Calculated properties

| Crystal | Symmetry | Case | Functional | Remark | Result |
|---|---|---|---|---|---|
| BaPtP | P213 | +3% uniaxial strain along [111] | DFT-r2SCAN | - | volume 23.9 Å³ per atom |
| tetragonal MgSn5O6 | No. 99 | (001)-plane biaxial strain: +2.4% | revPBE+D3 | - | mean electron effective mass 0.34 electron masses |
| trigonal ordered Hf1.5Zr0.5NbN3 | No. 156 | - | DFT-r2SCAN | - | density of states within about 0.4 eV of the Fermi level 0.365 states/eV per atom |
| monoclinic Ga3PAs2 | No. 8 | under uniaxial strain of -2.4% in the [001] direction | DFT-PBE | - | longest distance from Ga to its first shell of neighbours 2.488 Å; mean transverse strain 0.648 % |
| monoclinic Pt3NiGe2Si2 | No. 6 | (100)-plane biaxial strain: +1% | PET-OMat-S (machine-learned potential) | - | volume 15.5 Å³ per atom |
| trigonal ordered Si1.5Sn0.5C | No. 156 | at a pressure of 4 GPa | rev-vdW-DF2 | - | density of states within about 0.2 eV of the Fermi level 0.294 states/eV per atom |
| cubic K2TaBiO6 | No. 225 | - | MACE-MPA-0 (machine-learned potential) | - | volume 14.3 Å³ per atom |
| orthorhombic CoCu3 | No. 25 | - | PET-OMat-S (machine-learned potential) | without LO-TO splitting | highest zone-center phonon frequency 260 cm⁻¹ |